Calculated properties

LaScPt2Ge2 (P-3m1) was studied in SevenNet-l3i5 (machine-learned potential), where its C44 equals 23.16 GPa, its polycrystalline Poisson's ratio ν (Hill average) equals 0.380, its polycrystalline longitudinal elastic wave velocity vl equals 3.841 km/s, its polycrystalline transverse sound velocity equals 1.689 km/s and its elastic Debye temperature θD equals 208.1 K.
Within MACE-MPA-0 (machine-learned potential), Sc2AsS (R-3m) is found to have a C44 of 77.22 GPa, a polycrystalline Poisson's ratio ν (Hill average) of 0.208, a polycrystalline longitudinal elastic wave velocity vl of 6.245 km/s, a polycrystalline transverse sound velocity of 3.792 km/s and an elastic Debye temperature θD of 466.1 K.
Within PET-MAD-S 1.6 (machine-learned potential), ZnSnSSe (R-3m) is found to have a C44 of 27.37 GPa, a polycrystalline Poisson's ratio ν (Hill average) of 0.349, a polycrystalline longitudinal elastic wave velocity vl of 4.170 km/s, a polycrystalline transverse sound velocity of 2.006 km/s and an elastic Debye temperature θD of 242.2 K.
Ca2AgAl7 (P-4m2) was studied in PET-MAD-S 1.6 (machine-learned potential), where its C44 equals 30.92 GPa, its polycrystalline Poisson's ratio ν (Hill average) equals 0.287, its polycrystalline longitudinal elastic wave velocity vl equals 5.793 km/s, its polycrystalline transverse sound velocity equals 3.168 km/s and its elastic Debye temperature θD equals 382.3 K.